Q: What does PW6B95-D3(BJ)//ωB97X-D3(BJ) give for the gas-phase abstraction Pt(acac)2 + H → Pt(CH3C(O)CHC(CH2)O)(acac) + H2 (acac: acetylacetonate) (remark: the same calculation in ωB97M-V missed its lab check on transition metals' reaction enthalpies)?
A: The enthalpy change from reactants to products at 298 K is -44.4 kJ mol⁻¹.

Q: What does CCSD(T)//ωB97X-D3(BJ) give for the vapor-phase conversion of NbCl$_5$ and SiH(CH$_3$)$_3$ into NbHCl$_4$ and SiCl(CH$_3$)$_3$ by exchange of ligands (remark: not checked against measurements)?
A: The enthalpy change from reactants to products at 298 K is -11.6 kJ mol⁻¹.

Q: What does ωB97M-V//PBE0-D3(BJ) give for the gas-phase reaction SiH3OH → SiHOH + H2 (remark: not checked against measurements)?
A: The molar enthalpy of reaction at 298 K is 179.7 kJ mol⁻¹.

Task: estimate the PW6B95-D3(BJ)//ωB97X-D3(BJ) result for the vapor-phase conversion of TaCl$_5$ and Al(CH$_3$)$_3$ into Ta(CH$_3$)Cl$_4$ and Al(CH$_3$)$_2$Cl by exchange of ligands (remark: not checked against measurements).
Answer: enthalpy change from reactants to products at 298 K -41.2 kJ mol⁻¹

Task: estimate the rev-vdW-DF2//PBE0-D3(BJ) result for the gas-phase reaction Mo((CH3)3CN)2Cl2 → Mo((CH3)3CN)2Cl + Cl (remark: not checked against measurements).
Answer: molar enthalpy of reaction at 298 K 426.2 kJ mol⁻¹

Task: estimate the ωB97M(2)//PBE0-D3(BJ) result for the gas-phase reaction S(OEt)2 → S(OH)(OEt) + C2H4 (remark: not checked against measurements).
Answer: reaction enthalpy change, ΔH$_{rxn}$ (298 K) 74.3 kJ mol⁻¹

Task: estimate the ωB97M(2)//PBE0-D3(BJ) result for the gas-phase reaction Mg(OEt)2 + NH3 → Mg(NH2)(OEt) + EtOH (remark: not checked against measurements).
Answer: reaction enthalpy change, ΔH$_{rxn}$ (298 K) 57.2 kJ mol⁻¹

Task: estimate the RPBE//PBE0-D3(BJ) result for the gas-phase reaction Si2Cl6 → SiCl2SiCl3 + Cl (remark: not checked against measurements).
Answer: molar enthalpy of reaction at 298 K 399.0 kJ mol⁻¹

Q: What does PBE0-D3(BJ)//ωB97X-D3(BJ) give for the gas-phase oxidative addition Ru(dmbd)(CO)2 + H2 → RuH2(dmbd)(CO)2 (dmbd: 2,3-dimethylbutadiene) (remark: the same calculation in ωB97M-V missed its lab check on transition metals' reaction enthalpies; a species has a lower, rearranged form; the path may end in a higher isomer of the product)?
A: The enthalpy change from reactants to products at 298 K is -51.6 kJ mol⁻¹.

Task: estimate the ωB97M(2)//PBE0-D3(BJ) result for the gas-phase reaction Ba(NEt2)2 → Ba(NHEt)(NEt2) + C2H4 (remark: not checked against measurements).
Answer: reaction enthalpy change, ΔH$_{rxn}$ (298 K) 82.2 kJ mol⁻¹

Task: estimate the ωB97M-V//ωB97X-D3(BJ) result for the oxidative addition reaction CuCl + CH$_3$OH → CuH(CH$_3$O)Cl in the gas phase (remark: this method missed its lab check on transition metals' reaction enthalpies; a species has a lower, rearranged form; a species is a high-lying triplet, not what would really form).
Answer: enthalpy change from reactants to products at 298 K 225.3 kJ mol⁻¹, Gibbs free energy change for the reaction at 100 °C and 1 bar 264.9 kJ mol⁻¹, Gibbs free energy change for the reaction at 200 °C and 1 bar 276.1 kJ mol⁻¹, Gibbs free energy change for the reaction at 300 °C and 1 bar 287.0 kJ mol⁻¹ and Gibbs free energy change for the reaction at 400 °C and 1 bar 297.8 kJ mol⁻¹

Task: estimate the CCSD(T)//PBE0-D3(BJ) result for the gas-phase reaction Cu(OMe) → CuH + HCHO (remark: not checked against measurements; a large T1 diagnostic).
Answer: reaction enthalpy change, ΔH$_{rxn}$ (298 K) 70.5 kJ mol⁻¹

Q: What does PBE0-D3(BJ)//ωB97X-D3(BJ) give for the gas-phase silylation reaction SnCl$_2$ + Si$_2$H$_6$ → Sn(SiH$_3$)Cl + SiH$_3$Cl (remark: not checked against measurements)?
A: The enthalpy change from reactants to products at 298 K is 48.0 kJ mol⁻¹.

Q: What does CCSD(T)//PBE0-D3(BJ) give for the gas-phase reaction Ru(EtCp)2 + HF → Ru(EtCp)F + EtCpH (remark: not checked against measurements)?
A: The reaction enthalpy change, ΔH$_{rxn}$ (298 K) is 266.5 kJ mol⁻¹.

Task: estimate the ωB97M(2)//PBE0-D3(BJ) result for the gas-phase reaction In(nBu)Cl2 → InHCl2 + C4H8 (C4H8: 1-butene) (remark: not checked against measurements).
Answer: reaction enthalpy change, ΔH$_{rxn}$ (298 K) 113.1 kJ mol⁻¹

Task: estimate the ωB97M(2)//PBE0-D3(BJ) result for the gas-phase reaction SiH2(NMe2)2 + H2O → SiH(NMe2)2(OH) + H2.
Answer: reaction enthalpy change, ΔH$_{rxn}$ (298 K) -102.7 kJ mol⁻¹